{"compound": "free-standing Hf0.5Zr0.5O2 slab (parent phase: polar orthorhombic Pca21, orientation: (111), cation layers: 5)", "system": "polar axis along c, alternating Hf/Zr layers, 4 extra O per 45 Å² on each face, bound as peroxide", "method": "r2SCAN+rVV10", "remark": "the same calculation in HSE06 missed its lab check; the k-mesh can miss a band edge", "ionisation potential from the bulk valence band maximum at the positively polarised face [eV]": 7.50, "ionization energy (IE) from the bulk VBM at the face with negative polarization charge [eV]": 8.63}
{"compound": "antipolar Pbca ZrO2 (201) slab in vacuum (12 cation layers)", "system": "indexed with a = 10.1 Å, b = 5.3 Å, c = 5.1 Å, no adsorbates", "method": "one-shot HSE06 on r2SCAN+rVV10 orbitals and geometries", "remark": "this method missed its lab check; the k-mesh can miss a band edge", "bulk-referenced ionization potential (average of the two surfaces) [eV]": 7.06}